Computed values

optPBE-vdW gives the (100) surface of Y-Ni-Cu compound YNiCu (Pmma) (10.0 Å slab) (remark: doubtful: it includes the strain energy of another functional's geometry) a surface energy of 1.43 J/m2.

HSE predicts that the (11-20) surface of HfPd4Al3 (R-3m) (6.6 Å film) (remark: doubtful: it includes the strain energy of another functional's geometry) has a surface energy of 1.36 J/m2.

PBEsol+U+SOC predicts that the (101) surface of K₂MnCl₄Br₂ (I4/mmm) (5.7 Å slab) (remark: doubtful: it includes the strain energy of another functional's geometry) has a surface energy of 0.07 J/m2.

GGA-PBEsol gives the (112̄0) surface of Ge₂Si₇C (R3m) (5.6 Å slab) a surface energy of 1.02 J/m2.